## the gas-phase reaction BCl3 + H2S → BCl2(SH) + HCl
CCSD(T)//PBE0-D3(BJ) results
remark: not checked against measurements
molar enthalpy of reaction, Δ_rH_m, at 298 K: 6.1 kJ mol⁻¹

## gas-phase protolysis Cu(Me-amd) + CH3OH → Cu(CH3O) + HMe-amd, HMe-amd: N,N'-dimethylacetamidine, Me-amd: N,N'-dimethylacetamidinate
CCSD(T)//ωB97X-D3(BJ) results
remark: the same calculation in ωB97M-V missed its lab check on transition metals' reaction enthalpies
H(products) − H(reactants) at 298 K: 65.7 kJ mol⁻¹

## amorphous InGaZnO4 of low density (4.75 g/cm³), O atom (bonded to 2 In and 1 Zn; 3.76 Å from the defect) at an O vacancy holding two H (charge 0; as two H on metals; the missing O was bonded to 2 In, 1 Ga and 1 Zn; nearest metals In at 2.0 Å, Ga at 2.3 Å, In at 2.5 Å, Zn at 2.5 Å and Zn at 3.4 Å)
HSE06 on r2SCAN geometries results
remark: such values missed their lab check; a learned potential made the glass
¹⁷O quadrupolar coupling constant C_Q: 5.18 MHz

## monoclinic hafnium(IV) oxide (space group P2<sub>1</sub>/c), Li-on-Hf substitution, charge -1, atom: O with 1 O at 1.49 Å, 1 Li at 2.09 Å and 1 Hf at 2.15 Å, 2.1 Å from the defect
r2SCAN ΔSCF results
remark: such values missed their lab check
O 1s binding energy shift with respect to the corresponding site in the pristine bulk: 1.58 eV
O 1s XPS chemical shift vs. the mean of all oxygen sites in the defect-free crystal: 1.34 eV
initial-state component of the oxygen 1s XPS chemical shift, referenced to the same crystallographic site in the defect-free host: 1.47 eV
final-state contribution to the O 1s core-level shift relative to the same site in the perfect crystal: 0.11 eV

## amorphous SiO<sub>2</sub> surface with an OH density of 4.1 nm⁻², reaction O-[C3H9Si]* + AlEt3 → O-AlEt2* + [C3H9Si]Et (AlEt3 = triethylaluminium) at a full inhibitor layer of (dimethylamino)trimethylsilane (bound by SiMe3(NMe2) + H* → SiC3H9* + C2H7N; 2.8 per nm²), less one molecule per cell,, cell footprint 1.45 nm², gas pressure set to 10 Pa
transition-state theory on rev-vdW-DF2//r2SCAN+rVV10 results
remark: not checked against measurements; one patch of a glass that a learned potential made; the slab has a lower form; with estimated vibrations
lg(r<sub>net</sub> / s⁻¹) per site, competing pathways excluded, T = 150 °C: -20.4
lg(r<sub>net</sub> / s⁻¹) per site, competing pathways excluded, T = 250 °C: -16.9
lg(r<sub>net</sub> / s⁻¹) per site, competing pathways excluded, T = 350 °C: -14.6

## homogeneous gas-phase protolytic reaction between MoOCl<sub>3</sub> and HI producing MoOCl<sub>2</sub>I and HCl
PBE0-D3(BJ)//ωB97X-D3(BJ) results
remark: the same calculation in ωB97M-V missed its lab check on activation energies; the saddle lies below the separated products
298 K activation enthalpy for the doublet channel measured from the separated-reactant asymptote: -19.1 kJ mol⁻¹

## decomposition of adsorbed SiH<sub>3</sub>CH<sub>2</sub>CHCH<sub>2</sub> to adsorbed CH<sub>2</sub>CHCH<sub>2</sub> and adsorbed SiH<sub>3</sub> on Co/Si-terminated CoSi(100)
RPBE//rev-vdW-DF2 results
remark: it probably has a faster way to split
transition-state energy relative to the adsorbed reactant: 0.99 eV
transition-state energy relative to the gas-phase reactant: -0.03 eV

## reaction Cu(Me-amd)* → Cu(CH3NC(CH3)NCH2)* + H* on Al-terminated θ-CuAl2(001), Me-amd: N,N'-dimethylacetamidinate
RPBE//rev-vdW-DF2 results
remark: this method puts whole depositions too far uphill
reaction energy E<sub>rxn</sub>, non-interacting separate adsorbates: 0.26 eV

## amorphous indium-gallium oxide (3:1 In:Ga), In atom (bonded to 6 O at 2.09 to 2.48 Å), no defects, quench #4
LAK on r2SCAN geometries results
remark: such values missed their lab check, which had only other elements; a learned potential made the glass; the sign means little, as η is near 1
¹¹⁵In C_Q: 278 MHz

## amorphous Si<sub>3</sub>N<sub>4</sub> with 4.3 NH<sub>2</sub> and 4.3 NH per 100 Å² of surface, H2 adsorbed on a full inhibitor layer of methanesulfonic acid (bound by MeSO3H + NH2* → CH3SO3* + NH3; 3.4 per nm²), 1.16 nm² supercell
transition-state theory on rev-vdW-DF2//r2SCAN+rVV10 results
remark: r2SCAN+rVV10 missed its lab check on layers' densities and losses; one patch of a glass that a learned potential made; the slab has a lower form
log10 k<sub>des</sub> (k<sub>des</sub> in s⁻¹) for desorption of the intact molecule at 150 °C: 12.9
log10 k<sub>des</sub> (k<sub>des</sub> in s⁻¹) for desorption of the intact molecule at 250 °C: 12.8
log10 k<sub>des</sub> (k<sub>des</sub> in s⁻¹) for desorption of the intact molecule at 350 °C: 12.8
log10 k<sub>des</sub> (k<sub>des</sub> in s⁻¹) for desorption of the intact molecule at 450 °C: 12.7

## gaseous In(iPr-guan)3, from the crystal with space group P-1, 2 formula units per primitive cell
rev-vdW-DF2 results
net dipole moment: 0.03 D
lowest normal-mode frequency (harmonic): 36 1/cm
mean In-N bond length: 2.292 Å

## isolated neutral Sr–Hg atom pair, lowest unrestricted SCF solution located
scalar-relativistic r2SCAN results
mean-square total spin ⟨S²⟩ at a distance of 0.35 Å: 2.01
mean-square total spin ⟨S²⟩ at a distance of 0.4 Å: 6.01
mean-square total spin ⟨S²⟩ at a distance of 0.45 Å: 6.01
mean-square total spin ⟨S²⟩ at a distance of 0.5 Å: 6.01
mean-square total spin ⟨S²⟩ at a distance of 0.6 Å: 6.01
mean-square total spin ⟨S²⟩ at a distance of 0.7 Å: 2.04

## gaseous GeO, name: germanium monoxide
CCSD(T)//ωB97X-D3(BJ) results
remark: not checked against measurements
adiabatic ionisation energy: 11.06 eV
vertical electron affinity (VEA): 0.10 eV
EA_adiab: 0.19 eV
anion VDE: 0.23 eV

## Ru(0001) surface under thermal ALD of Ru with [RuCl₂(CO)₃]2, O₂ and CH₃OH supplied in turn, doses: 10 Pa for 2 s then 100 Pa for 10 s then 100 Pa for 10 s, with 5 s purges
a mean-field microkinetic model on r2SCAN+rVV10//rev-vdW-DF2 (worse than guessing on published processes) results
remark: this model missed its lab check; the model has no sink for the precursor's carbon, so any that stays limits growth; no growth of Ru, with solid RuO2 favoured; that may be false, as this functional puts deposition too far uphill
net growth per cycle (GPC) of Ru at 100 °C: 0.00 atoms/nm²
net growth per cycle (GPC) of Ru at 200 °C: 0.00 atoms/nm²
net growth per cycle (GPC) of Ru at 300 °C: 0.00 atoms/nm²

## H-terminated Si(110), reaction AsH3(g) + H* → AsH2* + H2(g) (exchange with a surface group; the two bonds swap partners) at a surface Si atom, 1.25 nm² surface cell
rev-vdW-DF2//r2SCAN+rVV10 results
remark: not checked against measurements
barrier height referenced to the adsorbed state: 1.92 eV
apparent activation energy (TS relative to the separated reactants): 1.77 eV
activation energy of the reverse reaction starting from the adsorbed products: 2.20 eV
E<sub>a</sub>,overall incl. desorption (largest energy increase from any state to a later one): 1.92 eV

## the reaction CH3N(CH2)NH2* → CH3N(CH)NH2* + H* on Ni(111)
harmonic transition-state theory on r2SCAN+rVV10//rev-vdW-DF2 results
remark: the same calculation in rev-vdW-DF2 missed its lab check on barriers
log10(k<sub>1</sub>/s⁻¹), forward step, T = 200 °C: 7.6
log10(k<sub>1</sub>/s⁻¹), forward step, T = 300 °C: 8.6
log10(k<sub>1</sub>/s⁻¹), forward step, T = 400 °C: 9.3
log10 of the reverse reaction rate per site in s⁻¹ at unit coverages and 300 °C: 7.4

## OH-terminated amorphous Al<sub>2</sub>O<sub>3</sub> (7.2 OH nm⁻²), surface Al atom (bonded to 5 O, and to O of the adsorbate; 1.9 Å below the adsorbate-free surface's top heavy atom) beside intact adsorbed tBuCOOH, adsorbate coverage of 0.90 per nm²
r2SCAN+rVV10 results
remark: one small patch, and a learned potential made the glass; the surface is metastable, as it has a lower form
d<sub>min</sub>(Al–O): 1.83 Å
maximum Al–O bond length: 2.11 Å
Al–O bond length to the adsorbate: 1.93 Å

## gas-phase dissociation HfCp(NMe2)2 → HfCp(NMe2) + NMe2
PBE0-D3(BJ)//ωB97X-D3(BJ) results
remark: not checked against measurements
bond dissociation energy at 0 K: 3.90 eV

## zinc-blende AlAs (space group F-43m), Si on Al's site, charge +1, no free-carrier scattering, 1e20 defects/cm³
PBEsol (partly with r2SCAN force constants) + T-matrix and Boltzmann transport results
remark: the same calculation in r2SCAN missed its lab check on dopants that give free carriers
lattice thermal conductivity κ<sub>L</sub> at room temperature in the mass-only approximation for defect scattering: 70.5 W m⁻¹ K⁻¹

## NH2 adsorbed on Mo(110) precovered with 2.9 (CH3)3CN per nm², 1.75 nm² cell
rev-vdW-DF2 results
remark: this method missed its lab check on clean surfaces; the clean surface's cell may differ in width
ΔΔE_ads vs. clean surface (positive = weaker binding): 0.19 eV

## gaseous InMeBr⁻, anion of: bromo(methyl)indium
ωB97M-V//ωB97X-D3(BJ) results
GS spin multiplicity: 1

## bare Cu(100) surface, ordered monolayer of the phosphonic acid C11H25O3P (R-PO(OH)2 → RPO3H* + ½ H2, R = undecyl)
optB88-vdW on rev-vdW-DF2 geometries results
remark: this kind of calculation missed its lab check; at one density or more, a proton has passed between the heads, so the equation gives their average form
grafting density σ with minimum energy per molecule (σ = 3.94, 4.51 or 5.26): 4.51 molecules/nm²

## RhH(PF3)4 adsorbed on Si-terminated MnP-type RhSi(011) (axes b < a < c) precovered with 5.1 I per nm², 1.58 nm² cell
rev-vdW-DF2 results
remark: the search may have missed a lower arrangement of the layer
total net Bader charge summed over the adsorbate atoms: -0.08 e
change in surface work function after adsorption: -0.05 eV
wavenumber of the stiffest harmonic adsorbate mode: 1960 1/cm

## the aqueous cleavage of the Si-Si bond of SiH2(OH)-SiH2SiH3 (a cluster model of silicon) by water, 3 further explicit waters, in pure water, direct path with no adduct
PBE0-D3(BJ)/SMD//B3LYP-D4 results
remark: this method missed its lab check
Gibbs free energy barrier at 25 °C (largest rise from the reactants or any preceding minimum): 91.4 kJ mol⁻¹
common logarithm of the transition-state theory (TST) rate per bond per second in pure water at 25 °C: -3.2